- Mg3CdS4 (P-43m): DFT-r2SCAN mass density 2.79 g cm⁻³, energy above the lowest-energy combination of other phases 24 meV atom⁻¹, crystal binding energy relative to isolated atoms 3.69 eV atom⁻¹
- PaAs (Fm-3m): r2SCAN+rVV10 mean atomic volume 23.9 Å³ per atom